First-principles data

When Pt on In's site in InAl3As4 in P-43m (an ordered alloy) is calculated with HSE, the shortest Pt–As bond length, q = +1 is 2.43 Å, the Δr(Pt) from the lattice site, q = +1 is 0.14 Å, the shortest Pt–As bond length, q = 0 is 2.47 Å, the Δr(Pt) from the lattice site, q = 0 is 0.01 Å, the shortest Pt–As bond length, q = -1 is 2.44 Å and the Δr(Pt) from the lattice site, q = -1 is 0.19 Å.